According to LAK + Landauer transport, the Cl-decorated asymmetric Σ75 (3 4̄ 0)/(2 1̄1 10) grain boundary (52.2°) in bcc Mo (energetically lowest configuration sampled, 2.69 solute atoms per square nanometre) (remark: the same calculation in r2SCAN missed its lab check on pure metals' clean boundaries; the solute changed the boundary's structure) has an added area-specific resistance vs. the undoped boundary of 0.228 fΩ m², a specific resistance of 1.23 fΩ m², a mean electron reflection probability for incidence from the (3 4̄ 0) grain of 58.6 %, a mean electron reflection probability for incidence from the (2 1̄1 10) grain of 57.9 % and an area-normalised Landauer conductance, G/A of 0.4747 ×10¹⁵ S/m².